Calculated properties

hybrid DFT (HSE06) gives the neutral lanthanum vacancy in hexagonal CuLaMg4 (P-62m, hexagonal) (54-atom cell) a DOS within ~0.4 eV of E_F of 0.524 states/eV per atom.
rVV10 gives the neutral gallium vacancy in tetragonal ordered MgIn0.5Ga0.5 (P4/mmm, tetragonal) (32-atom cell) a DOS within ~0.4 eV of E_F of 0.413 states/eV per atom.